{"compound": "Fr2Au2SeS", "space_group": "Amm2", "method": "hybrid DFT (HSE06)", "remark": "doubtful: it includes the strain energy of another functional's geometry", "ΔH_mix relative to FrAuSe (Cmcm) and FrAuS (Cmcm) [meV atom⁻¹]": 1.850}